amorphous gallium-zinc oxide (1:1 Ga:Zn), hydroxyl's O at interstitial H (charge -1; with two electrons trapped on metals); r2SCAN ΔSCF (remark: a learned potential made the glass; without the cell's charged background, about 0.2 eV higher per unit of positive charge; some sites may ionize in a larger cell; most sites include a lasting rearrangement of the glass); avg. ΔBE(O 1s) (6 sites bonded to 3 Zn, vs. mean O BE of the defect-free film) 0.63 eV
bare Rh(111), band of the bend of SiH bonded to three Rh (2 modes per cell) at the reacting site after the step SiH2Cl* → SiH2* + Cl* (earlier: SiH2Cl2 dissociates at its bond to Cl), 1.0 nm² cell; PBEsol (remark: not checked against measurements; the product may have lower forms); infrared intensity per cell for polarization perpendicular to the surface 0.4 km/mol
bare Ru(0001), band of the bend of SiH bonded to three Ru (the lower in wavenumber of 2 such; one mode per cell) at the reacting site after the step SiH3(NiPr2) → SiH3* + NiPr2*, 1.0 nm² cell; rev-vdW-DF2 (remark: not checked against measurements; the product may have lower forms); infrared intensity per cell for polarization perpendicular to the surface 2.1 km/mol
amorphous Si3N4 with 4.3 F and 4.3 NH per nm², reacted O2 (split into O (on N) and O (on Si)), coverage 0.86 per nm²; r2SCAN on r2SCAN+rVV10 geometries (remark: one small patch, and a learned potential made the glass; the surface is metastable, as it has a lower form; other products may be lower); ΔVL on adsorption with respect to the adsorbate-free substrate 0.34 eV
the reaction Mo(NH3)I2* → Mo(NH2)I2* + H* on Mo/N-terminated β-Mo2N(001); harmonic transition-state theory on r2SCAN+rVV10//rev-vdW-DF2 (remark: the same calculation in rev-vdW-DF2 missed its lab check on barriers; the program warned about an electronic state; the barrier may be too low, as DFT didn't follow the whole path); log10 of the reverse rate coefficient in s⁻¹ per surface site at 300 °C, for unit coverages of the reacting species -2.8
amorphous Al2O3 on an amorphous InGaZnO4 substrate, Ga atom (bonded to 5 O at 1.81 to 2.21 Å; 3.7 Å from the defect's centre; 0.9 Å into the amorphous InGaZnO4 from the interface) at C on O's site with added H (charge +7; 4.6 Å into the amorphous InGaZnO4 from the interface) in a stack; HSE06 ΔSCF (remark: atoms' shifts narrowly missed their lab check; one small model of the interface; includes a wider rearrangement of the stack; an unsure alignment; atoms move off their sites); Ga 2p core-level shift relative to the same atom in the defect-free structure 1.85 eV
Si2H6* → 2 SiH3* on mixed Ni/Si-terminated NiSi(111) with 2.6 PF3/nm² preadsorbed, cell cross-section 1.16 nm^2; r2SCAN+rVV10//rev-vdW-DF2 (remark: not checked against measurements); energy change of the surface reaction, each species adsorbed on its own -1.76 eV
clean monoclinic HfO2(-111) surface, N atom (bonded to 2 C and Zr) of intact adsorbed ZrCp(NMe2)3, surface concentration Γ = 0.76 nm⁻²; HSE06 ΔSCF on r2SCAN+rVV10 geometries (remark: not checked against measurements); N 1s core-level shift (CLS) vs. gas-phase CpZr(NMe2)3 N bonded to 2 C and Zr, mean of 3 alike atoms -0.32 eV
amorphous phase of In-Ga-Zn-O with 2:3:1 cation stoichiometry, O atom (bonded to 3 Ga; 3.47 Å from the defect) at interstitial H (charge +1; as a hydroxyl; nearest metals Ga at 2.4 Å, Ga at 2.5 Å, In at 2.7 Å, Ga at 2.9 Å and Ga at 3.0 Å); LAK on r2SCAN geometries (remark: such values missed their lab check; a learned potential made the glass); electric quadrupole coupling constant C_Q of the O-17 nucleus 3.76 MHz
amorphous phase of In-Ga-Zn-O with 2:1:1 cation stoichiometry, O atom (bonded to 1 In and 2 Zn; 3.15 Å from the defect) at an O vacancy holding one H (charge -1; as H on metal; the missing O was bonded to 1 Ga and 2 Zn; nearest metals Zn at 1.6 Å, Ga at 1.6 Å, Zn at 2.6 Å, Zn at 2.7 Å and Zn at 3.4 Å); r2SCAN (remark: such values missed their lab check; a learned potential made the glass; it may ionize in a larger cell; metals trap two of the electrons, and in HSE06 such forms are almost never as stable as charge +1); electric quadrupole coupling constant C_Q of the O-17 nucleus 3.93 MHz; electric field gradient asymmetry parameter 0.46
(Bi, Sc) co-substituted perovskite BaTiO3 (4 Bi on Ba sites and 4 Sc on Ti sites per 8 formula units), SQS (one configuration), zero-stress relaxation, monoclinic Cc, pseudocubic a ≤ b ≤ c, single domain at 0 K, constant strain (clamped); PBEsol (remark: the same calculation in r2SCAN+rVV10 missed its lab check; the cell is polar, so this may be a frozen ferroelectric's response); b-axis relative permittivity between −1 and +1 MV/cm 50.5; polarization change ΔP along b under a field of 1 MV/cm applied in the stiffer sense 4.14 μC cm⁻²; energy-storage density W at E = 1 MV/cm (E ∥ b, stiffer polarity) 2.04 J/cm³; P(1 MV/cm) − P(0) along the softer sense of b 4.62 μC cm⁻²; b-axis energy storage density (ESD) at 1 MV/cm in the softer sense 2.35 J/cm³
the gas-phase abstraction Rh(MeCp)(chd) + O → Rh(cyclo[CH2CHCHCHCHCH])(MeCp) + OH, chd: 1,3-cyclohexadiene; ωB97X-D3(BJ); q_Rh (Hirshfeld, product 1) 0.30 e; length of the new oxygen–hydrogen bond in the second reaction product 0.98 Å; Mayer bond order of the second product's new oxygen–hydrogen bond 0.99; Hirshfeld charge of the oxygen atom in the second product -0.17 e
cubic ZnTe, Al_Zn-P_Te associate, charge 0, C3v symmetry, local vibrational mode: the 3rd highest of 6 found about its light atoms, 2-fold degenerate; r2SCAN (remark: the defect has a further local mode, which wasn't calculated; further local modes may be missing); proportion of the vibrational mode's kinetic energy localised on the aluminum of the defect 0.83; proportion of the vibrational mode's kinetic energy localised on the phosphorus of the defect 0.03; fraction of the mode's kinetic energy on a Te atom 2.69 Å from the defect's Al atom (largest fraction among 3 such atoms) 0.03; fraction of the mode's kinetic energy on a Te atom 2.69 Å from the defect's Al atom (2nd largest fraction among 3 such atoms) 0.03; 3rd highest kinetic energy distribution (KED) fraction among the 3 tellurium atoms 2.69 Å from the defect's aluminum 0.03
unpassivated Si(111) surface in the 2×2 adatom–rest-atom structure, surface Si atom (bonded to 3 Si, and to C of the adsorbate; 1.3 Å below the adsorbate-free surface's top heavy atom) beside reacted CO (inserted into a surface Si-Si bond), surface concentration Γ = 0.65 nm⁻²; r2SCAN on r2SCAN+rVV10 geometries (remark: the real surface's full reconstruction is left out; other products may be lower); Bader charge on Si in the ground state 0.52 e; Bader charge on core-ionised Si, counting the hole's positive charge -0.74 e
N interstitial near the SiO2/Si3N4 interface, d = 1.1 Å into a-SiO2 (interface 2), coordination 1 N + 1 Si for charge +1 and 3 Si for charge -3; HSE06 (remark: one site in one model; the defect moves or rebonds away from this site); total spin moment in charge state -2 1 Bohr magnetons; minimum bond length at the N atom (N–Si bond), charge state -2 1.684 Å; IAO charge of the N atom, charge state -2 -1.16 e; largest atomic Hirshfeld spin population, on O, charge state -2 0.55 Bohr magnetons
amorphous phase of In-Ga-Zn-O with 1:1:2 cation stoichiometry, Zn atom (bonded to 5 O; 2.93 Å from the defect) at an O vacancy holding one H (charge -1; as H on metal; the missing O was bonded to 1 In, 1 Ga and 2 Zn; nearest metals In at 1.6 Å, Ga at 1.6 Å, Zn at 2.5 Å, Ga at 2.9 Å and Zn at 2.9 Å); HSE06 on r2SCAN geometries (remark: such values missed their lab check; a learned potential made the glass; metals trap two of the electrons, and in HSE06 such forms are almost never as stable as charge +1); ⁶⁷Zn NQCC (C_Q) 15.1 MHz